Calculated properties

Q: What does r2SCAN give for a (111) film of Mn8N (about 8 Å thick, with Fe for the outermost Mn) (remark: doubtful)?
A: The workfunction is 5.06 eV.

Task: estimate the optPBE-vdW result for the (100) facet of tetragonal MnY2AsO8 [I-4m2] (thickness t = 10.6 Å).
Answer: magnetic moment 0.17 μB/atom

Task: estimate the MEAM (force field) result for orthorhombic Pt3Fe2 [Fdd2].
Answer: lowest zone-center optical phonon frequency (negative if imaginary) 87.48 cm-1

Q: What does r2SCAN give for monoclinic Ag6Au2Mn [C2/m]?
A: The formation energy from the elements is -0.07 eV/atom.